Calculated properties

We ran r2SCAN on Pd4Au3Ag2Sn3 (space group P-3m1) (-2.4% biaxial strain in the (11-20) plane) and found that its lattice constant a is 4.582 Å, its lattice constant c is 11.15 Å, its density is 12.68 g/cm³, its mean distance to the nearest neighbour is 2.718 Å, its shortest distance from Ag to its first shell of neighbours is 2.752 Å and its longest distance from Ag to its first shell of neighbours is 3.354 Å.

When monoclinic SnGe₅Se₆ (space group Pm) (+0.5% biaxial strain in the (001) plane) is calculated with PBEsol, the lattice constant a is 4.050 Å, the lattice constant b is 11.99 Å, the lattice constant c is 5.686 Å, the density is 5.750 g/cm³, the mean distance to the nearest neighbour is 2.668 Å and the shortest distance from Se to its first shell of neighbours is 2.636 Å.